First-principles data

According to r2SCAN on HSE06 geometries, yttrium replacing hafnium (YHf) in HfO2 (hafnium oxide) in Pca21, No. 29 (charge +1, spin 1, about C1 symmetry, nucleus: Y with 7 O at 2.14 to 2.41 Å, part of the defect, 4.63 Å from the atom with the most spin) (remark: a lower, rearranged state exists; the defect's images may have set the spin's place; the electron may be partly the host's own; the isotropic part lacks core polarization) has an isotropic part of the ⁸⁹Y hyperfine tensor of -0.80 MHz and an anisotropic ⁸⁹Y hyperfine parameter b (A∥ = a + 2b) of -0.70 MHz. According to PBEsol on HSE06 geometries, N on O's site next to a vacancy of Y in cubic Y2O3 in Ia-3 (charge -1, spin 1/2, on the Y site with 6 O at a mean 2.28 Å, about C1 symmetry, nucleus: Y with 5 O at 2.14 to 2.29 Å, 3.48 Å from the atom with the most spin) (remark: this charge is never the stable one; the isotropic part lacks core polarization) has an isotropic part of the ⁸⁹Y hyperfine tensor of -1.16 MHz and an anisotropic ⁸⁹Y hyperfine parameter b (A∥ = a + 2b) of -0.37 MHz.